DFT results

| compound | symmetry | case | theory | remark | result |
|---|---|---|---|---|---|
| MgHgZnTe3 | Cm | - | BEEF-vdW | - | directionally averaged hole effective mass (harmonic mean) 0.198 m_e |
| BaBiCuTe3 | P2_1/m, monoclinic | - | WC | - | directionally averaged hole effective mass (harmonic mean) 0.917 m_e |
| Cu2In2S3Se | C2, monoclinic | - | r2SCAN meta-GGA | doubtful: the gap is so narrow that the bands may be inverted | directionally averaged hole effective mass (harmonic mean) 0.249 m_e |
| BeHg6MgS8 | F-43m, cubic | - | DFT (PBEsol) | - | directionally averaged hole effective mass (harmonic mean) 0.803 m_e; mixing energy relative to BeHg3S4 and MgHg3S4 in the P-43m structure 16.74 meV atom⁻¹ |
| MoN4WZn2 | P-6m2, hexagonal | - | TM | doubtful: the gap is so narrow that the bands may be inverted | directionally averaged hole effective mass (harmonic mean) 0.745 m_e |
| SnZnSSe | R3m | sheet, 3 layers | DFT-LDA | - | directionally averaged hole effective mass (harmonic mean) 1.618 m_e |
| BiInSb2Se6 | Cm, monoclinic | - | SCAN+rVV10 | doubtful | directionally averaged hole effective mass (harmonic mean) 0.653 m_e |
| K2MgS4Sn | I-42m, tetragonal | - | DFT (PBEsol) | - | directionally averaged hole effective mass (harmonic mean) 1.004 m_e; G_Hill 15.50 GPa; Hill Young's modulus E_H 38.93 GPa; second-order elastic constant C11 49.55 GPa; second-order elastic constant C12 10.62 GPa; second-order elastic constant C13 8.76 GPa |
| Au2AlGaS4 | I222 | - | vdW-DF2 | - | directionally averaged hole effective mass (harmonic mean) 0.384 m_e; G_Hill 12.94 GPa; Hill Young's modulus E_H 32.94 GPa; frequency of the highest optical mode at Γ in the computed cell 419.6 1/cm; ν (Hill average) 0.273 |
| CrITe2 | C2/m, monoclinic | - | HISS | - | directionally averaged hole effective mass (harmonic mean) 0.301 m_e; largest local spin magnetic moment μ_spin 3.518 μ_B |
| CaO3Pd | Cmcm, orthorhombic | - | MS2 | - | directionally averaged hole effective mass (harmonic mean) 2.202 m_e |
| GeLu2O7Sn | Imma, orthorhombic | - | r2SCAN meta-GGA | - | directionally averaged hole effective mass (harmonic mean) 1.876 m_e; optical transition energy (median) 9.967 eV; mixing energy relative to Lu2Sn2O7 and Lu2Ge2O7 in the Fd-3m structure 4.191 meV atom⁻¹ |
| Ba2O2S2Si | P2_1/m, monoclinic | - | DFT (PBEsol) | - | directionally averaged hole effective mass (harmonic mean) 1.194 m_e; G_Hill 22.93 GPa; Hill Young's modulus E_H 58.71 GPa; ν (Hill average) 0.281; speed of sound (longitudinal, polycrystalline) 4.114 km s⁻¹ |
| CaS5Sn2 | Pmmn, orthorhombic | 2D slab, 2 layers | optB88-vdW | - | directionally averaged hole effective mass (harmonic mean) 0.709 m_e |
| Cd4MgS6Zn | P1, triclinic | - | DFT-LDA | - | directionally averaged hole effective mass (harmonic mean) 0.327 m_e |
| AgLaOSe | P4/nmm, tetragonal | - | TASK | - | directionally averaged hole effective mass (harmonic mean) 0.622 m_e |